DFT results

## cubic ordered AlSb0.75As0.25 [P-43m, No. 215], Fe atom occupying an Al lattice site (FeAl), alloy with ordered site occupancies
DFT-HSE06 results
remark: this method missed its lab check on levels
zero-phonon line for electron capture in charge state 0: 1.05 eV
reorganisation energy λ for electron capture by a centre of charge 0: 0.09 eV
free-to-bound emission peak (radiative electron capture, initial q = 0): 0.96 eV
emission linewidth at 300 K for electron capture by the 0 charge state: 0.16 eV